Computed values

Within r2SCAN-L, B1 InSe (+3% uniaxial strain along [001]) is found to have a density of states within about 0.2 eV of the Fermi energy of 0.447 states/eV per atom, an average electron speed at the Fermi level of 8.660 10⁵ m/s, a strain energy Es of 1.309 meV atom⁻¹ and a uniaxial tensile stress (negative in compression) of 0.550 GPa.